Simulation summary

Within SevenNet-l3i5 (machine-learned potential), Ga₃Al₂P₄As [R3m, no. 160] (remark: without LO-TO splitting) is found to have a maximum zone-center phonon frequency (no LO-TO splitting) of 409 cm^-1. La₂CdSnO₆ [P2₁/c, no. 14] was studied in DFT-PBEsol (remark: without LO-TO splitting), where its maximum zone-center phonon frequency (no LO-TO splitting) equals 599 cm^-1. In5P2As2Sb [I-4m2] was studied in MACE-MPA-0+D3(BJ) (machine-learned potential) (remark: without LO-TO splitting), where its maximum zone-center phonon frequency (no LO-TO splitting) equals 307 cm^-1. Within DFT-PBEsol, ScInAlN3 [P3m1] (remark: without LO-TO splitting) is found to have a maximum zone-center phonon frequency (no LO-TO splitting) of 663 cm^-1. Within PET-OMat-S (machine-learned potential), PtNiGeSi [Pmm2, no. 25] (remark: without LO-TO splitting) is found to have a maximum zone-center phonon frequency (no LO-TO splitting) of 373 cm^-1. Si₃Ge₂Sn [P3m1, no. 156] was studied in PET-OMAD-S (machine-learned potential) (remark: without LO-TO splitting), where its maximum zone-center phonon frequency (no LO-TO splitting) equals 453 cm^-1. Ba4HgCdSn2 [R-3m] was studied in r2SCAN+rVV10 (remark: without LO-TO splitting), where its maximum zone-center phonon frequency (no LO-TO splitting) equals 98 cm^-1. AgCu₂Al₃O₆ [C2/m, no. 12] was studied in MACE-MPA-0 (machine-learned potential) (remark: without LO-TO splitting), where its maximum zone-center phonon frequency (no LO-TO splitting) equals 699 cm^-1.